rev-vdW-DF2 predicts that the band of the O-H stretch of weakly hydrogen-bonded OH bonded to Si (the higher in wavenumber of 2 such; 2 modes per cell) at the reacting site before the step O-SiMe3* + WF6 → O-WF5* + SiMe3F (earlier: SiMe3(NMe2) binds at O-H and loses NMe2 as HNMe2) on α-cristobalite SiO2(101) with 4.9 single silanols per nm² (1.6 nm² cell) (remark: not checked against measurements) has an IR intensity per cell with the field normal to the surface of 1.0 km/mol.